{"formula": "wurtzite gallium nitride", "sg": "P6₃mc", "case": "Nᵢ–S_N pair, charge 0, atom: N with 1 S at 1.64 Å and 3 Ga at 1.87 to 2.28 Å, 1.6 Å from the defect", "xc": "HSE06 ΔSCF on r2SCAN geometries", "remark": "such values missed their lab check", "N 1s core-level binding energy shift from the defect-free crystal [eV]": -0.42}